Compound	Space group	System	Theory	Remark	Maximum zone-center phonon frequency (no LO-TO splitting) [cm-1]
AsCo₄Ni₄P₃	I4mm, no. 107	at 10 GPa	DFT (PBEsol)	without LO-TO splitting	505